Computed values

O interstitial in an amorphous ZrO2 stack between TiN(001) electrodes with 5.2 nm⁻² excess O, 2.3 Å inside the electrode from interface 1, 8.6×10¹³ per cm²
functional: r2SCAN meta-GGA
remark: one site in one model; the defect moves or rebonds away from this site
shortest bond length of the O atom, to Ti: 2.1 Å
Bader charge on O: -1.41 e

HfZrO4 (HZO) (space group P-1, #2), point defect Ti(Hf), an ordered alloy
functional: r2SCAN with HSE06 band edges
remark: such peaks were too low in GaN; this method missed its lab check on levels
photoluminescence peak energy for radiative recombination of a valence-band hole with the defect in charge state -1: 3.12 eV